Simulation summary

According to r²SCAN on r²SCAN+rVV10 geometries, a surface O atom (bonded to H and Hf, and to In of the adsorbate; 0.1 Å above the adsorbate-free surface's top heavy atom) beside the adsorbed product of the step O-H* + InMe3 → O-InMe2* + CH4 on surface-hydroxylated m-HfO2(-111) (2.3 OH_t and 2.3 OH_br per nm²) (θ = 0.76 nm⁻²) (remark: the product may have lower forms) has a ground-state QTAIM charge of O of -1.29 e and a net Bader charge of the core-ionized oxygen atom, core-hole charge included of -0.82 e.
According to r²SCAN on r²SCAN+rVV10 geometries, a surface O atom (bonded to 3 Ir, and to Ge of the adsorbate; 0.1 Å above the adsorbate-free surface's top heavy atom) beside intact adsorbed GeCl4 on Ir(111) surface with a 1/4 ML (2×2) oxygen overlayer in fcc hollow sites (θ = 0.98 nm⁻²) (remark: at best metastable, as a reacted form is lower) has a ground-state QTAIM charge of O of -1.02 e and a net Bader charge of the core-ionized oxygen atom, core-hole charge included of -0.73 e.